Relaxed structures from a DFT study of a vacancy of Si next to interstitial F in SiC (P63mc)

They can include metastable forms and reference structures, such as a clean host or a free molecule. Learned potentials proposed many of the starting structures, and made any amorphous part.

A periodic cell (C200FSi199, charge -1, net moment 2 μB), relaxed in DD-r2SCAN (15.1% exact exchange):
400
Lattice="15.3472 0 0 -7.6736 13.2911 0 0 0 20.0951" pbc="T T T"
Si 0.005 0.001 0.005
Si 6.133 0 0.004
Si 9.206 0.001 0.002
Si 12.279 0.001 0.002
Si -1.531 2.66 0.004
Si 1.536 2.666 0.018
Si 4.602 2.666 0.011
Si 7.669 2.66 0.003
Si 10.743 2.658 0.001
Si -3.068 5.312 -0.001
Si 0 5.312 0.006
Si 3.069 5.313 0.009
Si 6.138 5.313 0.005
Si 9.206 5.313 -0.001
Si -1.534 7.968 -0.001
Si 1.534 7.972 0.003
Si 4.604 7.972 0.002
Si 7.672 7.968 -0.001
Si -0.001 10.632 0.001
Si 3.069 10.633 0.001
Si 6.139 10.632 0.001
C 1.352 2.784 1.822
C 4.796 2.79 1.817
C -4.602 13.083 1.808
C 9.209 -0.001 1.885
C 12.276 0 1.885
C 7.692 2.654 1.886
C 10.742 2.658 1.883
C 13.793 2.654 1.886
C -0.009 5.343 1.887
C 3.068 5.332 1.888
C 6.147 5.343 1.887
C 9.208 5.314 1.883
C 12.277 5.314 1.883
C -1.536 7.973 1.882
C 1.534 7.982 1.886
C 4.604 7.982 1.886
C 7.674 7.973 1.882
C 10.742 7.964 1.881
C -3.06 10.595 1.876
C -0.001 10.634 1.885
C 3.069 10.636 1.884
C 6.139 10.634 1.885
C 9.199 10.598 1.876
C -7.67 13.289 1.887
C -1.54 13.288 1.887
F 3.086 1.136 2.283
Si 0.012 1.784 2.517
Si 6.129 1.781 2.518
Si 9.212 1.774 2.512
Si 12.274 1.775 2.512
Si -1.529 4.429 2.509
Si 1.537 4.435 2.518
Si 4.6 4.44 2.519
Si 7.667 4.43 2.509
Si 10.742 4.429 2.51
Si -3.068 7.083 2.51
Si -0.003 7.094 2.512
Si 3.069 7.092 2.513
Si 6.141 7.095 2.512
Si 9.206 7.084 2.51
Si -4.605 9.731 2.51
Si -1.529 9.732 2.51
Si 1.535 9.75 2.512
Si 4.603 9.75 2.512
Si 7.668 9.734 2.51
Si -3.037 12.348 2.513
Si -6.171 12.352 2.513
Si -0.002 12.409 2.513
Si 3.069 12.406 2.512
Si 6.14 12.41 2.513
C -0.005 1.777 4.407
C 6.142 1.776 4.407
C 9.209 1.774 4.404
C 12.275 1.774 4.404
C -1.535 4.433 4.403
C 1.53 4.446 4.409
C 4.607 4.446 4.409
C 7.672 4.433 4.403
C 10.742 4.432 4.402
C -3.07 7.089 4.402
C -0.002 7.096 4.405
C 3.069 7.096 4.405
C 6.14 7.096 4.405
C 9.207 7.089 4.402
C -4.605 9.745 4.401
C -1.536 9.748 4.402
C 7.674 9.748 4.402
C 1.534 9.751 4.404
C 4.604 9.751 4.404
C -6.139 12.404 4.398
C -3.07 12.404 4.397
C -0.001 12.408 4.403
C 3.069 12.407 4.404
C 6.139 12.408 4.403
C 3.068 1.791 4.645
Si 0.003 0.009 5.02
Si 3.069 0.012 5.024
Si 6.135 0.008 5.02
Si 9.207 0.003 5.022
Si 12.278 0.003 5.022
Si -1.533 2.66 5.022
Si 1.533 2.67 5.018
Si 4.603 2.67 5.019
Si 7.671 2.66 5.022
Si 10.742 2.659 5.023
Si -3.069 5.316 5.021
Si 0.001 5.321 5.023
Si 3.068 5.318 5.023
Si 6.137 5.321 5.023
Si 9.206 5.316 5.021
Si -4.605 7.974 5.022
Si -1.535 7.977 5.023
Si 1.534 7.978 5.023
Si 4.603 7.978 5.023
Si 7.673 7.977 5.023
Si -6.138 10.636 5.022
Si -3.072 10.635 5.023
Si -0.002 10.636 5.022
Si 3.069 10.636 5.023
Si 6.139 10.637 5.022
C 0.001 0.002 6.907
C 6.137 0.002 6.907
C 9.207 0.002 6.908
C 12.277 0.002 6.908
C -1.538 2.662 6.91
C 1.518 2.671 6.926
C 4.619 2.671 6.926
C 7.676 2.662 6.91
C 10.742 2.661 6.909
C -3.071 5.319 6.908
C -0.004 5.322 6.912
C 3.069 5.321 6.911
C 6.142 5.322 6.911
C 9.208 5.319 6.908
C -4.605 7.976 6.908
C -1.537 7.977 6.909
C 1.534 7.978 6.909
C 4.604 7.978 6.909
C 7.674 7.977 6.909
C -6.139 10.633 6.909
C -3.071 10.633 6.909
C -0.002 10.635 6.908
C 3.069 10.635 6.908
C 6.139 10.635 6.908
C -4.605 13.278 6.923
Si 1.536 0.894 7.533
Si 4.601 0.893 7.533
Si 7.671 0.89 7.534
Si 10.742 0.888 7.535
Si 13.814 0.89 7.534
Si -0.005 3.55 7.544
Si 3.068 3.544 7.534
Si 6.142 3.55 7.544
Si 9.208 3.546 7.535
Si 12.277 3.546 7.535
Si -1.536 6.205 7.536
Si 1.534 6.203 7.536
Si 4.604 6.203 7.535
Si 7.673 6.205 7.536
Si 10.742 6.204 7.534
Si -3.07 8.862 7.535
Si -0.001 8.863 7.535
Si 3.069 8.862 7.535
Si 6.139 8.863 7.535
Si 9.208 8.863 7.535
Si -4.605 11.518 7.543
Si -1.537 11.523 7.534
Si 1.533 11.521 7.535
Si 4.604 11.521 7.535
Si 7.675 11.523 7.534
C 1.534 0.888 9.428
C 4.604 0.888 9.428
C 7.673 0.888 9.427
C 10.742 0.887 9.427
C 13.812 0.888 9.427
C -0.006 3.549 9.435
C 3.069 3.547 9.43
C 6.143 3.549 9.435
C 9.209 3.546 9.427
C 12.276 3.546 9.427
C -1.537 6.205 9.428
C 1.533 6.204 9.428
C 4.604 6.204 9.428
C 7.674 6.205 9.428
C 10.742 6.204 9.426
C -3.07 8.862 9.427
C -0.001 8.862 9.427
C 3.069 8.862 9.427
C 6.139 8.862 9.426
C 9.208 8.862 9.427
C -4.605 11.516 9.433
C -1.536 11.52 9.426
C 1.534 11.52 9.426
C 4.604 11.52 9.426
C 7.674 11.52 9.426
Si 0.001 0.002 10.046
Si 3.069 0.001 10.046
Si 6.137 0.002 10.046
Si 9.207 0.002 10.046
Si 12.278 0.002 10.046
Si -1.537 2.66 10.049
Si 1.533 2.661 10.046
Si 4.604 2.661 10.046
Si 7.674 2.66 10.049
Si 10.742 2.66 10.046
Si -3.07 5.318 10.047
Si -0.002 5.319 10.049
Si 3.069 5.317 10.047
Si 6.139 5.319 10.049
Si 9.208 5.318 10.046
Si -4.605 7.976 10.046
Si -1.536 7.976 10.046
Si 1.534 7.976 10.046
Si 4.604 7.976 10.046
Si 7.673 7.976 10.046
Si -6.14 10.633 10.048
Si -3.07 10.633 10.048
Si -0.001 10.635 10.046
Si 3.069 10.634 10.046
Si 6.139 10.635 10.046
C -0.001 0 11.931
C 3.069 0 11.931
C 6.139 0 11.931
C 9.208 0 11.931
C 12.277 0 11.931
C 1.534 2.659 11.932
C 4.604 2.659 11.932
C 7.674 2.658 11.933
C 10.742 2.658 11.931
C 13.811 2.658 11.933
C -3.07 5.317 11.931
C -0.001 5.318 11.933
C 3.069 5.318 11.932
C 6.138 5.318 11.933
C 9.208 5.317 11.931
C -4.605 7.975 11.93
C -1.535 7.975 11.931
C 1.534 7.976 11.931
C 4.603 7.976 11.931
C 7.673 7.975 11.93
C -3.069 10.633 11.932
C 0 10.634 11.931
C 3.069 10.634 11.931
C 6.138 10.634 11.931
C 9.207 10.633 11.932
Si 0 1.773 12.56
Si 3.069 1.773 12.559
Si 6.138 1.773 12.56
Si 9.208 1.772 12.56
Si 12.277 1.772 12.56
Si -1.535 4.431 12.56
Si 1.534 4.431 12.56
Si 4.603 4.431 12.56
Si 7.673 4.431 12.56
Si 10.742 4.43 12.56
Si -3.07 7.089 12.559
Si 0 7.09 12.56
Si 3.069 7.089 12.56
Si 6.138 7.09 12.56
Si 9.207 7.089 12.559
Si -4.605 9.747 12.558
Si -1.534 9.747 12.559
Si 1.534 9.747 12.56
Si 4.603 9.747 12.56
Si 7.672 9.747 12.559
Si -6.14 12.406 12.559
Si -3.07 12.406 12.559
Si -0.001 12.406 12.56
Si 3.069 12.406 12.56
Si 6.138 12.406 12.56
C -0.001 1.771 14.449
C 3.069 1.771 14.449
C 6.138 1.771 14.449
C 9.209 1.771 14.448
C 12.276 1.771 14.449
C -1.535 4.43 14.449
C 1.535 4.43 14.449
C 4.603 4.43 14.449
C 7.673 4.43 14.449
C 10.742 4.43 14.449
C -3.069 7.088 14.448
C 0 7.089 14.448
C 3.069 7.089 14.45
C 6.137 7.089 14.448
C 9.207 7.088 14.448
C -4.605 9.745 14.447
C -1.533 9.745 14.447
C 1.535 9.747 14.45
C 4.603 9.747 14.45
C 7.671 9.745 14.447
C -6.14 12.404 14.449
C -3.07 12.404 14.449
C -0.001 12.405 14.45
C 6.138 12.405 14.45
C 3.069 12.405 14.45
Si 0 0 15.072
Si 3.069 0 15.071
Si 6.138 0 15.072
Si 9.208 0 15.072
Si 12.277 0 15.072
Si 1.535 2.658 15.072
Si 4.603 2.658 15.072
Si 7.674 2.657 15.07
Si 10.742 2.657 15.071
Si 13.811 2.657 15.07
Si -3.07 5.315 15.071
Si 0 5.317 15.07
Si 3.069 5.316 15.073
Si 6.137 5.317 15.07
Si 9.207 5.315 15.071
Si -1.534 7.973 15.07
Si 1.534 7.974 15.072
Si 4.603 7.974 15.072
Si 7.672 7.974 15.07
Si 10.742 7.973 15.069
Si -3.068 10.631 15.066
Si 0 10.632 15.071
Si 3.069 10.633 15.072
Si 6.138 10.633 15.071
Si 9.206 10.631 15.066
C 7.675 2.656 16.949
C 13.81 2.656 16.949
C 0 5.318 16.949
C 6.138 5.318 16.949
C -3.066 10.627 16.946
C 9.204 10.627 16.946
C 0 -0.001 16.955
C 6.138 -0.001 16.954
C 9.207 -0.001 16.955
C 12.277 -0.001 16.955
C 1.534 2.658 16.952
C 4.604 2.658 16.952
C 10.742 2.657 16.954
C -3.07 5.314 16.953
C 3.069 5.316 16.954
C 9.207 5.314 16.953
C -1.534 7.972 16.952
C 1.534 7.974 16.955
C 4.603 7.974 16.955
C 7.672 7.972 16.952
C 10.742 7.971 16.951
C 0 10.632 16.955
C 3.069 10.632 16.955
C 6.138 10.632 16.955
C -4.605 13.287 16.954
Si 1.534 0.888 17.587
Si 4.604 0.888 17.586
Si 7.672 0.886 17.586
Si 10.743 0.885 17.585
Si 13.813 0.886 17.586
Si -0.004 3.546 17.58
Si 3.068 3.544 17.59
Si 6.142 3.546 17.579
Si 9.207 3.542 17.584
Si 12.278 3.542 17.584
Si -1.534 6.2 17.584
Si 1.534 6.2 17.587
Si 4.603 6.2 17.587
Si 7.672 6.2 17.583
Si 10.742 6.199 17.583
Si -3.069 8.855 17.58
Si 0 8.859 17.585
Si 3.069 8.86 17.586
Si 6.138 8.859 17.585
Si 9.207 8.855 17.58
Si -4.605 11.505 17.567
Si -1.536 11.518 17.583
Si 1.534 11.518 17.585
Si 4.604 11.518 17.585
Si 7.674 11.518 17.583
C -4.605 11.484 19.446
C 1.539 0.884 19.476
C 4.599 0.884 19.475
C 7.67 0.884 19.475
C 10.742 0.885 19.474
C 13.815 0.884 19.475
C -0.008 3.547 19.453
C 3.069 3.546 19.472
C 6.147 3.548 19.452
C 9.208 3.541 19.471
C 12.277 3.541 19.472
C -1.535 6.2 19.471
C 1.534 6.202 19.474
C 4.604 6.203 19.474
C 7.673 6.2 19.471
C 10.742 6.197 19.471
C -3.068 8.849 19.467
C 9.206 8.85 19.467
C -0.001 8.86 19.474
C 3.069 8.861 19.474
C 6.139 8.86 19.474
C -1.537 11.516 19.472
C 1.534 11.518 19.474
C 4.604 11.518 19.474
C 7.675 11.516 19.472
Si -4.605 13.252 20.038
Si 10.742 7.967 20.092
Si -3.067 10.617 20.087
Si 9.205 10.618 20.087

A periodic cell (C200FSi199, charge -2, net moment 1 μB), relaxed in DD-r2SCAN (15.1% exact exchange):
400
Lattice="15.3472 0 0 -7.6736 13.2911 0 0 0 20.0951" pbc="T T T"
Si -0.001 -0.001 0.002
Si 3.07 -0.001 0.002
Si 6.139 0 -0.001
Si 9.208 0.001 0
Si 12.277 0 -0.001
Si -1.536 2.659 0.002
Si 1.534 2.659 0.001
Si 4.605 2.659 0.002
Si 7.674 2.66 0.001
Si 10.742 2.66 0.001
Si -3.071 5.318 0.002
Si -0.001 5.317 0.001
Si 3.07 5.317 0.001
Si 6.139 5.318 0.002
Si 9.208 5.317 0.002
Si -4.604 7.974 0.001
Si -1.536 7.974 0
Si 1.534 7.975 -0.002
Si 4.605 7.974 0
Si 7.673 7.974 0.001
Si -6.139 10.631 0.002
Si -3.07 10.631 0
Si 0 10.632 -0.001
Si 3.069 10.632 -0.001
Si 6.138 10.631 0
C 3.07 -0.001 1.88
C 6.14 -0.001 1.879
C 9.208 0 1.881
C 12.276 -0.001 1.879
C 15.346 -0.001 1.88
C -1.536 2.659 1.88
C 1.534 2.659 1.878
C 4.605 2.659 1.88
C 7.675 2.659 1.881
C 10.741 2.659 1.881
C -3.07 5.317 1.883
C -0.001 5.318 1.88
C 3.07 5.318 1.88
C 6.139 5.317 1.883
C 9.208 5.317 1.884
C -4.604 7.975 1.884
C -1.536 7.975 1.88
C 1.534 7.976 1.878
C 4.605 7.975 1.88
C 7.673 7.975 1.884
C -6.139 10.631 1.883
C -3.069 10.631 1.881
C 0 10.633 1.881
C 3.069 10.633 1.881
C 6.138 10.631 1.881
Si 0.001 1.774 2.514
Si 3.068 1.774 2.514
Si 6.14 1.772 2.512
Si 9.208 1.773 2.515
Si 12.276 1.772 2.512
Si -1.535 4.431 2.516
Si 1.534 4.43 2.515
Si 4.604 4.431 2.516
Si 7.673 4.431 2.517
Si 10.743 4.431 2.517
Si -3.069 7.088 2.517
Si 0 7.09 2.512
Si 3.069 7.09 2.512
Si 6.138 7.088 2.517
Si 9.208 7.089 2.516
Si -4.604 9.747 2.515
Si -1.535 9.746 2.514
Si 1.534 9.747 2.513
Si 4.604 9.746 2.514
Si 7.673 9.747 2.515
Si -6.139 12.405 2.513
Si -3.068 12.405 2.511
Si 0 12.405 2.513
Si 3.069 12.405 2.513
Si 6.137 12.405 2.51
C 0 1.773 4.392
C 3.069 1.773 4.392
C 6.143 1.77 4.393
C 9.208 1.773 4.401
C 12.273 1.77 4.393
C -1.535 4.43 4.397
C 1.534 4.431 4.393
C 4.604 4.43 4.397
C 7.673 4.431 4.404
C 10.743 4.431 4.404
C -3.069 7.088 4.403
C 0 7.093 4.392
C 3.069 7.093 4.392
C 6.138 7.088 4.403
C 9.208 7.089 4.404
C -4.604 9.747 4.403
C -1.534 9.747 4.4
C 1.534 9.749 4.398
C 4.603 9.747 4.4
C 7.673 9.747 4.403
C -6.139 12.404 4.395
C -3.065 12.403 4.392
C 0.001 12.405 4.399
C 3.068 12.405 4.399
C 6.134 12.403 4.392
Si 3.075 0.002 5.015
Si 6.14 0.001 5.024
Si 9.208 0.001 5.025
Si 12.276 0.001 5.024
Si 15.342 0.002 5.015
Si 1.534 2.662 5.04
Si 4.604 2.654 5.025
Si 7.672 2.657 5.028
Si 10.745 2.657 5.028
Si 13.812 2.654 5.025
Si -3.064 5.313 5.033
Si 0.004 5.319 5.026
Si 3.065 5.319 5.026
Si 6.133 5.313 5.033
Si 9.208 5.315 5.03
Si -4.603 7.974 5.028
Si -1.532 7.974 5.028
Si 1.534 7.974 5.025
Si 4.601 7.974 5.028
Si 7.672 7.974 5.028
Si -6.139 10.637 5.028
Si -3.068 10.635 5.025
Si 0 10.633 5.024
Si 3.069 10.633 5.024
Si 6.137 10.635 5.025
C 9.208 0 6.905
C 4.611 2.647 6.883
C 13.805 2.647 6.883
C 1.534 2.666 6.906
C 7.673 2.659 6.907
C 10.743 2.659 6.907
C -3.065 5.314 6.913
C 0.005 5.327 6.882
C 3.064 5.327 6.882
C 6.134 5.314 6.913
C 9.208 5.317 6.91
C -4.604 7.975 6.909
C -1.535 7.975 6.906
C 1.534 7.98 6.903
C 4.604 7.975 6.906
C 7.673 7.975 6.909
C -6.139 10.636 6.91
C -3.068 10.634 6.905
C 0 10.634 6.905
C 3.069 10.634 6.905
C 6.137 10.634 6.905
C -4.594 13.288 6.88
C -1.532 13.289 6.904
C 4.601 13.289 6.904
C 7.663 13.288 6.88
Si 1.534 0.894 7.503
Si 4.6 0.894 7.528
Si 7.673 0.888 7.535
Si 10.744 0.888 7.535
Si 13.817 0.894 7.528
Si 9.208 3.541 7.539
Si -1.52 6.194 7.549
Si 1.534 6.193 7.531
Si 4.589 6.194 7.549
Si 7.668 6.199 7.54
Si 10.748 6.199 7.54
Si -3.066 8.862 7.537
Si 0.001 8.859 7.536
Si 3.068 8.859 7.536
Si 6.135 8.862 7.537
Si 9.208 8.864 7.538
Si -4.602 11.53 7.536
Si -1.534 11.522 7.535
Si 1.534 11.52 7.535
Si 4.603 11.522 7.535
Si 7.671 11.53 7.536
Si 6.125 3.537 7.551
Si 12.292 3.537 7.551
Si -0.014 3.552 7.574
Si 3.083 3.552 7.574
C 1.534 0.595 9.3
C -0.214 3.664 9.325
C 3.283 3.664 9.325
C 4.613 0.889 9.418
C 7.679 0.885 9.426
C 10.737 0.885 9.426
C 13.803 0.889 9.418
C 6.182 3.534 9.438
C 9.208 3.545 9.427
C 12.235 3.534 9.438
C -1.546 6.245 9.434
C 1.534 6.208 9.416
C 4.615 6.245 9.434
C 7.674 6.206 9.428
C 10.742 6.206 9.428
C -3.072 8.87 9.426
C 0.001 8.868 9.426
C 3.068 8.868 9.426
C 6.141 8.87 9.426
C 9.208 8.864 9.428
C -4.587 11.505 9.429
C -1.53 11.521 9.426
C 1.534 11.521 9.425
C 4.599 11.521 9.426
C 7.656 11.505 9.429
Si 3.087 0.004 10.039
Si 6.137 0.008 10.039
Si 9.208 0 10.043
Si 12.28 0.008 10.039
Si 15.329 0.004 10.039
Si -1.513 2.69 10.015
Si 4.582 2.69 10.015
Si 7.684 2.661 10.045
Si 10.732 2.661 10.045
Si -3.059 5.313 10.036
Si -0.005 5.281 10.009
Si 3.074 5.281 10.009
Si 6.128 5.313 10.036
Si 9.208 5.317 10.042
Si -4.603 7.977 10.042
Si -1.539 7.985 10.043
Si 1.534 7.962 10.036
Si 4.608 7.985 10.043
Si 7.672 7.977 10.042
Si -6.139 10.642 10.04
Si -3.065 10.632 10.043
Si 0.001 10.633 10.043
Si 3.068 10.633 10.043
Si 6.134 10.632 10.043
F 1.534 2.455 10.737
C -0.002 0.009 11.936
C 3.071 0.009 11.936
C 6.14 0.002 11.931
C 9.208 0 11.932
C 12.276 0.002 11.931
C -1.535 2.657 11.934
C 4.604 2.657 11.934
C 7.679 2.657 11.936
C 10.737 2.657 11.936
C -3.068 5.317 11.931
C 0 5.319 11.926
C 3.069 5.319 11.926
C 6.137 5.317 11.931
C 9.208 5.318 11.931
C -4.604 7.978 11.931
C -1.536 7.982 11.934
C 1.534 7.976 11.928
C 4.604 7.982 11.934
C 7.673 7.978 11.931
C -6.139 10.64 11.931
C -3.067 10.635 11.933
C 0 10.635 11.932
C 3.068 10.635 11.932
C 6.136 10.635 11.933
C 1.534 2.635 12.137
Si -1.527 4.428 12.55
Si 4.596 4.428 12.55
Si -0.001 7.084 12.546
Si 3.07 7.084 12.546
Si -0.042 1.759 12.618
Si 3.11 1.759 12.618
Si 6.137 1.779 12.551
Si 9.208 1.773 12.56
Si 12.279 1.779 12.551
Si 7.671 4.431 12.553
Si 10.746 4.431 12.553
Si 1.534 4.462 12.568
Si -3.067 7.088 12.552
Si 6.136 7.088 12.552
Si 9.208 7.09 12.553
Si -1.534 9.748 12.558
Si 1.534 9.744 12.553
Si 4.603 9.748 12.558
Si -4.604 9.751 12.554
Si 7.673 9.751 12.554
Si -6.139 12.416 12.556
Si -3.069 12.408 12.555
Si -0.001 12.407 12.555
Si 3.07 12.407 12.555
Si 6.138 12.408 12.555
C 7.674 4.431 14.45
C 10.742 4.431 14.45
C -3.07 7.089 14.449
C 0 7.088 14.448
C 3.069 7.088 14.448
C 6.139 7.089 14.449
C 9.208 7.09 14.448
C -4.604 9.748 14.449
C 1.534 9.747 14.449
C 7.673 9.748 14.449
C -0.015 1.765 14.495
C 3.084 1.765 14.495
C 6.141 1.772 14.452
C 9.208 1.771 14.454
C 12.275 1.772 14.452
C -1.535 4.429 14.454
C 1.534 4.431 14.466
C 4.604 4.429 14.454
C -1.534 9.748 14.452
C 4.603 9.748 14.452
C -6.139 12.409 14.455
C -3.068 12.404 14.452
C 0 12.405 14.45
C 3.069 12.405 14.45
C 6.137 12.404 14.452
Si 6.14 0.001 15.068
Si 9.208 0 15.069
Si 12.276 0.001 15.068
Si 1.534 2.656 15.084
Si 4.613 2.661 15.084
Si 7.674 2.659 15.068
Si 10.742 2.659 15.068
Si 13.803 2.661 15.084
Si -3.068 5.316 15.067
Si -0.002 5.317 15.071
Si 3.071 5.317 15.071
Si 6.137 5.316 15.067
Si 9.208 5.317 15.066
Si -4.604 7.975 15.066
Si -1.533 7.974 15.066
Si 1.534 7.973 15.064
Si 4.602 7.974 15.066
Si 7.673 7.975 15.066
Si -6.139 10.635 15.068
Si -3.068 10.633 15.068
Si 0.001 10.633 15.067
Si 3.068 10.633 15.067
Si 6.137 10.633 15.068
Si -4.601 13.285 15.085
Si 7.67 13.285 15.085
C 6.139 0 16.956
C 9.208 0 16.955
C 12.277 0 16.956
C 1.534 2.658 16.967
C 4.609 2.66 16.966
C 7.674 2.659 16.956
C 10.742 2.659 16.956
C 13.807 2.66 16.966
C -3.071 5.317 16.955
C -0.002 5.317 16.958
C 3.071 5.317 16.958
C 6.14 5.317 16.955
C 9.208 5.317 16.954
C -4.605 7.975 16.954
C -1.535 7.974 16.954
C 1.534 7.974 16.953
C 4.604 7.974 16.954
C 7.674 7.975 16.954
C -6.139 10.632 16.956
C -3.07 10.632 16.955
C 0 10.633 16.954
C 3.069 10.633 16.954
C 6.139 10.632 16.955
C -4.604 13.286 16.967
C 7.673 13.286 16.967
Si 1.534 0.884 17.59
Si 4.605 0.886 17.587
Si 7.674 0.887 17.583
Si 10.742 0.887 17.583
Si 13.811 0.886 17.587
Si -0.002 3.546 17.588
Si 3.071 3.546 17.588
Si 6.141 3.547 17.588
Si 9.208 3.545 17.583
Si 12.275 3.547 17.588
Si -1.536 6.203 17.584
Si 1.534 6.202 17.583
Si 4.605 6.203 17.584
Si 7.674 6.203 17.582
Si 10.743 6.203 17.582
Si -3.069 8.86 17.582
Si 0 8.86 17.581
Si 3.069 8.86 17.581
Si 6.138 8.86 17.582
Si 9.208 8.86 17.582
Si -4.604 11.516 17.588
Si -1.535 11.519 17.582
Si 1.534 11.519 17.582
Si 4.604 11.519 17.582
Si 7.673 11.516 17.588
C 1.534 0.885 19.476
C 4.605 0.886 19.475
C 7.674 0.887 19.472
C 10.742 0.887 19.472
C 13.811 0.886 19.475
C -0.001 3.545 19.475
C 3.07 3.545 19.475
C 6.141 3.546 19.476
C 9.208 3.546 19.473
C 12.275 3.546 19.476
C -1.536 6.203 19.473
C 1.534 6.203 19.473
C 4.605 6.203 19.473
C 7.674 6.203 19.473
C 10.742 6.203 19.473
C -3.07 8.86 19.472
C -0.001 8.861 19.471
C 3.07 8.861 19.471
C 6.139 8.86 19.472
C 9.208 8.86 19.473
C -4.605 11.516 19.476
C -1.535 11.518 19.472
C 1.534 11.519 19.472
C 4.604 11.518 19.472
C 7.674 11.516 19.476
